Computed values

TaW (space group Amm2) | EAM (force field) | volume per atom 16.8 Å³ per atom
InAl2P3 (space group P3m1) | GFN1-xTB (tight binding) | volume per atom 23.1 Å³ per atom